DFT results

| crystal | space group | case | method | result |
|---|---|---|---|---|
| Mo₂CuAl₉ | P312, trigonal | - | r2SCAN | unit-cell parameter a 4.863 angstrom; c 8.714 angstrom |
| Fe₃Co₃Pt | I4mm, tetragonal | - | PBEsol | unit-cell parameter a 2.783 angstrom; c 20.96 angstrom; crystallographic density Dx 11.04 g/cm³; mean nearest-neighbour (NN) spacing 2.432 angstrom; Co–neighbour distance averaged over the 8 closest atoms 2.450 angstrom |
| ScZn3AlO6 | R3m | In substituting for Zn (site 2 of 3), 1 in 12 | r2SCAN | unit-cell parameter a 3.227 angstrom; c 41.62 angstrom; ⟨dNN⟩ (dopant site, 4-fold coordination) 2.099 angstrom; lattice volume change on a per-atom basis 1.883 % |
| Hf₃ZrBi₂P₂ | P3m1, trigonal | - | r2SCAN | unit-cell parameter a 3.846 angstrom; c 13.39 angstrom |